First-principles data

| Formula | Space group | Case | Functional | Remark | Result |
|---|---|---|---|---|---|
| amorphous indium gallium zinc oxide with an atomic ratio of In:Ga:Zn = 2:1:3 | - | O atom (bonded to 2 In and 2 Zn; to 1 In and 2 Zn without the defect; 2.90 Å from the defect) at interstitial H (charge -1; as H on metal; nearest metals Zn at 1.7 Å, In at 1.9 Å, Zn at 2.9 Å, Zn at 3.4 Å and Ga at 3.5 Å) | LAK on r²SCAN geometries | such values missed their lab check; a learned potential made the glass; usually not the lowest form at this charge; includes a lasting rearrangement of the glass | ¹⁷O quadrupolar coupling constant C_Q 1.72 MHz |
| cubic yttrium oxide | No. 206 | (Al_Y + Va_O) complex, charge -1, spin 1/2, on the Y site with 6 O at a mean 2.28 Å, about C1 symmetry, nucleus: O with 4 Y at 2.25 to 2.31 Å, 4.16 Å from the atom with the most spin | HSE06 hybrid DFT | - | ¹⁷O HFC principal value A_ii (lowest in magnitude) -5.56 MHz; ¹⁷O principal hyperfine coupling constant (middle by magnitude) -5.61 MHz; oxygen-17 hyperfine interaction tensor eigenvalue farthest from zero -10.1 MHz; core-polarization contribution to the ¹⁷O isotropic hyperfine coupling constant 1.03 MHz |
| SiCH3* dissociation to CH3* + Si* at the (111) surface of platinum | - | - | optB88-vdW//rev-vdW-DF2 | the same calculation in rev-vdW-DF2 missed its lab check | barrier height from the adsorbed reactant to the transition state 1.61 eV |
| amorphous In-Ga-Zn oxide (In:Ga:Zn = 10:1:1) | - | O atom (bonded to 2 In and 1 Ga; 3.16 Å from the defect) at an O vacancy (charge 0; the missing O was bonded to 3 In and 1 Ga; nearest metals Ga at 1.5 Å, In at 2.2 Å, In at 2.2 Å, In at 2.8 Å and In at 3.6 Å) | r2SCAN meta-GGA | not checked against measurements; a learned potential made the glass; the structure isn't a minimum in HSE06; includes a lasting rearrangement of the glass; with the core hole its sign may differ | initial-state O 1s core-level shift (CLS) from the mean O binding energy in the defect-free film -0.28 eV; initial-state chemical shift of the O 1s XPS binding energy from the same atom's defect-free value -0.10 eV |
| In-Zn-O in the amorphous phase (In:Zn at. ratio 1:5) | - | O atom (bonded to 4 Zn; 2.67 Å from the defect) at interstitial H (charge -1; as H on metal; nearest metals Zn at 1.7 Å, Zn at 1.7 Å, Zn at 1.9 Å, Zn at 3.1 Å and Zn at 3.2 Å) | r2SCAN meta-GGA | not checked against measurements; a learned potential made the glass; usually not the lowest form at this charge; without the cell's charged background, about 0.2 eV higher per unit of positive charge; with the core hole its sign may differ | initial-state O 1s core-level shift (CLS) from the mean O binding energy in the defect-free film 0.04 eV; initial-state chemical shift of the O 1s XPS binding energy from the same atom's defect-free value 0.16 eV |
| hydroxyl-covered (0001) face of alpha-Al2O3 with 15.3 bridged OH groups/nm² | - | band of the O-H stretch of weakly hydrogen-bonded OH bonded to two Al (2 modes per cell) at the reacting site before the step O-H* + (O)2MoF4* → (O)3MoF3* + HF (earlier: MoF6 binds at O-H and loses F as HF, then the grafted group loses F as HF to another O-H), cell area 1.4 nm² | r²SCAN+rVV10 | such values missed their lab check in r2SCAN+rVV10 | harmonic vibrational frequency of the band's lowest mode 3790 cm-1; position of the band's highest-lying mode in the harmonic approximation 3805 cm-1 |
| complex of Cr_Mo and a nearby H adatom in unsupported monolayer 2H-MoTe2 | - | - | HSE06 hybrid DFT | the same atoms are lower as another defect; such sites, shapes and spins missed their lab check | q_Bader(Cr), charge state 0 0.84 e; d_min(H–Te) in charge state 0 1.70 Å; height of hydrogen above the surface atomic plane of the 2D layer (charge state 0) 1.30 Å; q_Bader(H), charge state 0 -0.24 e; d_min(Cr–Te) in charge state -1 2.60 Å; q_Bader(Cr), charge state -1 0.85 e |
| Si0.5Ge0.5(100)-(2×1), with one H on each dimer atom | - | band of the bend of SiH bonded to three Ge (2 modes per cell) at the reacting site before the step Si-H* + Hf(NEtMe)4 → Si-Hf(NEtMe)3* + HNEtMe, 1.2 nm² cell | rev-vdW-DF2 | not checked against measurements; one random arrangement of the alloy | I_IR per cell (E ⊥ surface) 0.2 km/mol |
| clean InAs(001)-β2(2×4) | - | reaction Sb(CH3)3(g) → Sb(CH3)2* + CH3* (dissociative adsorption) at the two atoms of one dimer (bare As and bare As), upper dimer, 2.96 nm² supercell | r²SCAN+rVV10 | the adsorbed state is at another site | ZPE correction to the adsorption energy of the unreacted adsorbed state 0.04 eV |
| non-crystalline Hf2Si2O5N2 | - | one H2O molecule, site of lowest insertion energy in one supercell, nearest atom of the unperturbed glass 2.17 Å from its center, tightest contact H–O 1.76 Å | r²SCAN+rVV10 | not checked against measurements; a learned potential made the glass; for the intact gas, which may also react with the glass | solution energy (relative to the free gas, negative if bound) -0.89 eV; ZPE term in the dissolution energy 0.13 eV |
| Ga-Zn-O in the amorphous phase (Ga:Zn at. ratio 1:5) | - | O atom (bonded to 4 Zn; 3.09 Å from the defect) at an O vacancy holding one H (charge +1; as H on metal; the missing O was bonded to 1 Ga and 2 Zn; nearest metals Ga at 1.8 Å, Zn at 1.9 Å, Zn at 2.4 Å, Zn at 3.3 Å and Zn at 3.6 Å) | r2SCAN meta-GGA | such values missed their lab check; a learned potential made the glass | ¹⁷O quadrupolar coupling constant C_Q -1.34 MHz; quadrupolar asymmetry 0.52 |
| bare (110)-oriented Mo | - | band of the C-H stretch of CH3 bonded to C (the lower in wavenumber of 2 such; one mode per cell) at the reacting site after the step ZnEt2 → ZnEt* + Et*, cell area 1.1 nm² | GGA-PBEsol | such values missed their lab check in r2SCAN+rVV10; the product may have lower forms | wave number (harmonic) 2139 cm-1 |
| wurtzite MgO with 8 Zn for Mg in 16 formula units | - | one quasi-random cell, stress-free | DFT-LDA | not checked against measurements; the wurtzite cell's phonons weren't tested | energy relative to rock salt 37.7 meV per formula unit |
| shorted FeCAP made of (001)-oriented Pca21 Hf0.5Zr0.5O2 and (100)-oriented, oxygen-terminated RuO2 electrodes | - | 8 cation planes thick, ordered alloy, rutile RuO2 strained to fit the film, abrupt single-domain model, polarization counted from cubic fluorite, with 1/2 N added for each outermost cation at its top interface, polarized away from the top interface, planes counted from the interface that the polarization points away from | r²SCAN+rVV10 | not checked against measurements | plane-resolved DOS at E = E_F in cation plane no. 1 0.035 per eV per cation; plane-resolved DOS at E = E_F in cation plane no. 2 0.0027 per eV per cation; plane-resolved DOS at E = E_F in cation plane no. 3 0.00025 per eV per cation; plane-resolved DOS at E = E_F in cation plane no. 4 1.9e-05 per eV per cation; plane-resolved DOS at E = E_F in cation plane no. 5 1.5e-05 per eV per cation; plane-resolved DOS at E = E_F in cation plane no. 6 0.00016 per eV per cation |
| Al(C2H5)3F* dissociation into Al(C2H5)2F* and C2H5* on the Al/Ru-terminated RuAl(110) surface | - | - | harmonic transition-state theory on r²SCAN+rVV10//rev-vdW-DF2 | the same calculation in rev-vdW-DF2 missed its lab check on barriers; a bond is so stretched that an adsorbate may be little more than its pieces; the slab's lower magnetic state isn't used | lg(k_fwd/s⁻¹) at 200 °C 12.5; lg(k_fwd/s⁻¹) at 300 °C 12.6; lg(k_fwd/s⁻¹) at 400 °C 12.6 |
| hydroxylated monoclinic HfO2(-111) surface (2.3 terminal OH/nm², 2.3 bridging OH/nm²) | - | surface Hf atom (bonded to 5 O, and to Cl of the adsorbate; 1.6 Å below the adsorbate-free surface's top heavy atom) beside intact adsorbed WCl6, adsorbate coverage of 0.76 per nm² | r²SCAN ΔSCF on r²SCAN+rVV10 geometries | its lab check passed, but had no case like this; its calibration, in a metal, may not carry over; at best metastable, as a reacted form is lower; a bond of the surface opens; less sure for a transition metal in a compound | Hf 4f7/2 BE (vs. E_vac of the adsorbate-free surface, one-point calibration to experiment) 21.50 eV |
| Ga7AlAs8 | F-43m | Co on Ga's site, an ordered alloy, on the 4a site with 4 As neighbours at a mean 2.46 Å, with the pure elements as reservoirs | HSE06 hybrid DFT | a hybrid suits this metal reservoir poorly; not checked against measurements | defect formation energy at mid-gap 0.62 eV; thermodynamically stable charge state at E_F = E_VBM + E_g/2 -1 e; ΔE_f(q = 0) with the Fermi energy at the VBM 1.17 eV; ΔE_f(q = -1) with the Fermi energy at the VBM 1.37 eV |
| Mn substituting for Cu at the Σ5 (310)[001] symmetric tilt grain boundary in θ-CuAl2 | - | areal solute density 2.2 atoms/nm² | GGA-PBEsol | may include another fault beside the boundary; the solute's site lies off the boundary plane; the functionals differ on the solute's moment | magnetic moment at the Mn solute site 1.39 μB |
| amorphous indium gallium zinc oxide with an atomic ratio of In:Ga:Zn = 5:1:6 | - | Zn atom (bonded to 5 O; 3.48 Å from the defect) at an O vacancy (charge +2; the missing O was bonded to 2 In and 2 Zn; nearest metals Zn at 2.1 Å, In at 2.2 Å, In at 2.3 Å, Zn at 2.4 Å and Zn at 3.2 Å) | r2SCAN meta-GGA | such values missed their lab check; a learned potential made the glass | ⁶⁷Zn quadrupolar coupling constant C_Q 10.9 MHz; quadrupolar asymmetry 0.24 |
| In substituting for As near the interface between HfO2 and In-terminated InAs(001) | - | 5.0 Å into the InAs from interface 2, the lower cation-terminated (001) face of InAs against HfO2, at a site bonded to 4 In | HSE06 hybrid DFT | one site in one model; one charge is only metastable; this method missed its lab check | trap energy E_T − E_v in InAs band-edge reference, vertical transition -1 → -2 1.05 eV; energy gained by relaxing the defect in charge state -2 from the geometry of charge state -1 0.27 eV; trap energy E_T − E_v in InAs band-edge reference, vertical transition -2 → -1 0.55 eV; energy gained by relaxing the defect in charge state -1 from the geometry of charge state -2 0.24 eV; configuration-coordinate difference ΔQ between the -1 and -2 charge states 3.8 amu^½ Å |
| reaction CH3C(CH2)CH2* → CH2CCH2* + CH3* on Al/Cu-terminated η2-CuAl(001) (axes b < c < a) | - | - | RPBE//rev-vdW-DF2 | - | barrier height from the adsorbed reactant to the transition state 1.92 eV |
| the aqueous cleavage of the Si-Si bond of SiH(OSiH3)(SiH3)-SiH3 (a cluster model of silicon's native oxide) by NH2O⁻ | - | 3 further explicit waters, etchant at 1 mol/L, associative path | PBE0-D3(BJ)/SMD//B3LYP-D4 | this method missed its lab check | Gibbs energy of activation at 25 °C taken as the largest increase from the reactants or any preceding minimum 57.6 kJ mol⁻¹; decadic logarithm of the Eyring–Polanyi rate per bond in s⁻¹ at 25 °C with etchant at 1 mol dm⁻³ 2.7 |
| P42/nmc ZrO2 containing 1.56% uncompensated V_O per O site | - | epitaxially matched to polar-phase (111) at -2% in-plane biaxial strain, oriented to minimize its own energy, Zr32O63 cell | GGA-PBEsol | the same calculation in r2SCAN+rVV10 missed its lab check | energy relative to the polar orthorhombic Pca2_1 film 4.9 meV per formula unit |
| OH-terminated α-cristobalite SiO2(101), 4.9 single SiOH/nm² | - | reaction O-Cu(acac)* + N2H4 → O-Cu(NHNH2)* + Hacac (co-reactant's ligand exchange; following O-H* + Cu(acac)2 → O-Cu(acac)* + Hacac; the grafted Cu is bonded to one O of the surface), 1.63 nm² surface cell | r²SCAN+rVV10 | - | Bader charge on the reacting Cu atom in the transition state 0.89 e; Bader charge on the reacting N atom in the transition state -0.63 e |
| ruthenium | No. 194 | ordered substitutional alloy with Y occupying 1/16 of the Ru sites, modeled as electrically neutral Ru15Y in a P-6m2 cell | r2SCAN meta-GGA | - | average cell edge a reduced to the host unit cell 2.737 Å; mean cell parameter c, normalised to the host cell 4.352 Å |
| In-Ga-O in the amorphous phase (In:Ga at. ratio 2:1) | - | O atom (bonded to 3 In and 1 Ga at 2.00 to 2.29 Å), pristine, quenched model 7 | r2SCAN meta-GGA | such values missed their lab check; a learned potential made the glass; the sign means little, as η is near 1 | ¹⁷O quadrupolar coupling constant C_Q -2.04 MHz; quadrupolar asymmetry 0.91 |
| amorphous indium gallium zinc oxide with an atomic ratio of In:Ga:Zn = 1:2:1 | - | O atom (bonded to 3 In and 1 Zn; 3.49 Å from the defect) at interstitial H (charge -1; as a hydroxyl; nearest metals Ga at 2.5 Å, In at 2.7 Å, In at 3.0 Å, Ga at 3.1 Å and Zn at 3.1 Å) | LAK on r²SCAN geometries | such values missed their lab check; a learned potential made the glass; it may ionize in a larger cell; metals trap two of the electrons, and in HSE06 such forms are almost never as stable as charge +1 | ¹⁷O quadrupolar coupling constant C_Q 1.39 MHz |
| N on O's site near the interface of amorphous Al2O3 on amorphous InGaZn4O7 | - | 2.3 Å into the amorphous Al2O3 from interface 1, at a site bonded to 4 Al | HISS | one site in one model; the glass itself may hold the carrier; includes a wider rearrangement of the stack; not converged with the cell's size; the same calculation in HSE06 missed its lab check | defect level (+5/+4) above E_V of a-InGaZn4O7 0.79 eV |
| near-interface Si dangling bond backed by three O, SiO2 on Si0.75Ge0.25(001) strained to Si | - | 3.6 Å into the amorphous SiO2 from interface 2, total charge 0, reaction: Si-H + H2S → Si-SH + H2 | HSE06 hybrid DFT | one path at one site in one model; not checked against measurements | E_TS − E_IS 1.78 eV |
| Ti(CH3O)3Cl + CH3OH → Ti(CH3O)4 + HCl TS (protolysis, gas phase) | - | along the singlet reaction coordinate | ωB97X-D3(BJ) | - | r(Ti–Cl) for the bond being broken 3.28 Å; MBO(Ti–Cl) for the breaking bond 0.20; r(H–O) for the bond being broken 1.23 Å; MBO(H–O) for the breaking bond 0.39; r(Ti–O) for the bond being formed 1.93 Å; Mayer bond order of the developing titanium–oxygen bond 0.64 |
| near-interface sulfur vacancy in the hBN/monolayer MoS2 heterostructure | - | 1L-MoS2 side of interface 1, defect-interface separation 1.5 Å | TASK | one site in one model; shallow levels aren't counted; the defect moves or rebonds away from this site; includes a wider rearrangement of the stack; a broken-symmetry spin state | equilibrium charge state at E_F = E_VBM of monolayer MoS2 0.00 e; energetically favored charge state for a Fermi energy at the bottom of the conduction band of single-layer MoS2 -1 e |
| non-crystalline La2Hf2O7 | - | reaction La-O + HF → La-F + H-O of one molecule with one La-O bond, single representative site, r(La–O) = 2.4 Å, 7 O on the attacked La, 1 Hf + 2 La on the leaving O, angles to the bond 100°/106° | r²SCAN+rVV10 | this method missed its lab check on reaction energies; a learned potential made the glass; other bonds change too; the search is unsure in glasses with a metal; the molecule falls apart with no barrier; the attacked bond doesn't fully break | reaction energy ΔE referenced to the isolated molecule and the bare glass, negative if favorable -1.32 eV |